Calculated properties

rVV10 gives rhombohedral Al3Ga2N3P2 (space group R3m) (remark: doubtful: it includes the strain energy of another functional's geometry) a heat of formation of -0.61 eV per atom.
LAK predicts that hexagonal AsC2SbSc4 (space group P-6m2) (remark: doubtful: it includes the strain energy of another functional's geometry) has a heat of formation of -0.83 eV per atom.
vdW-DF3-opt1 gives trigonal AsBaMg2P (space group P3m1) a heat of formation of -1.01 eV per atom.
DFT-PBEsol gives cubic molybdenum phosphide (MoP) (space group Fm-3m) a heat of formation of -0.05 eV per atom.
MACE-MPA-0 (machine-learned potential) predicts that Sn4GeSe6 (space group C2/m) has a heat of formation of -0.37 eV per atom.
DFT (LDA) gives monoclinic Ag2Cs2HfS2Se2 (space group C2) (remark: doubtful: it includes the strain energy of another functional's geometry) a heat of formation of -1.04 eV per atom.
r2SCAN+D3(BJ)-ATM gives monoclinic AsAu2PSr4 (space group P2/m) a heat of formation of -1.05 eV per atom.
rVV10 predicts that Lu3H3I2ClBr3 (space group Cm) has a heat of formation of -1.59 eV per atom.
DFT (LDA) predicts that monoclinic Cd2MgTe4Zn (space group Pm) has a heat of formation of -0.48 eV per atom.
DFT-HSE06 predicts that KSePS (space group Cc) has a heat of formation of -0.69 eV per atom.
rev-vdW-DF2 predicts that trigonal PdPtSTe3 (space group P3m1) has a heat of formation of -0.29 eV per atom.
DFT-PBEsol gives AuCu5In2 (space group I4/mmm) a heat of formation of 0.00 eV per atom.
DFT-HSE06 gives hexagonal C2Hf4InP (space group P-6m2) a heat of formation of -1.01 eV per atom.
r2SCAN+rVV10 gives Mg2NiN2 (space group C2/m) a heat of formation of -0.53 eV per atom.
DFT-PBEsol gives hexagonal Ag5Au (space group P-62m) a heat of formation of -0.02 eV per atom.
SevenNet-0 (machine-learned potential) gives Bi2TaNbO8 (space group C2) a heat of formation of -2.17 eV per atom.
DFT-PBEsol gives tetragonal InK5O2S (space group P4/mmm) a heat of formation of -0.98 eV per atom.
optB88-vdW gives monoclinic In2N5Sc2Y (space group Cm) (remark: doubtful: it includes the strain energy of another functional's geometry) a heat of formation of -1.17 eV per atom.
DFT (LDA) predicts that monoclinic AsB3PSb (space group Cm) (remark: doubtful: it includes the strain energy of another functional's geometry) has a heat of formation of 0.02 eV per atom.
PET-OMat-S (machine-learned potential) gives trigonal rubidium hexachlorozirconate (Rb2ZrCl6) (space group P-3m1) a heat of formation of -2.15 eV per atom.
DFT-PBEsol predicts that tetragonal Be2Cd2MgTe5 (space group I-4m2) has a heat of formation of -0.40 eV per atom.
DFT (LDA) gives monoclinic C2SSe2Ta4Te (space group Cm) (remark: doubtful: it includes the strain energy of another functional's geometry) a heat of formation of -0.82 eV per atom.
PET-OMat-S (machine-learned potential) predicts that orthorhombic As4BaCo2Rh2Sr (space group C222) has a heat of formation of -0.67 eV per atom.
DFT (LDA) predicts that monoclinic AgNi4Sb (space group C2/m) has a heat of formation of 0.08 eV per atom.